Computed values

Task: estimate the r²SCAN with HSE06 band edges result for Zr on Y's site in orthorhombic Y2W3O12 [Pbcn] (in the growth that favours it most).
Answer: defect formation energy with EF halfway between the VBM and CBM -0.13 eV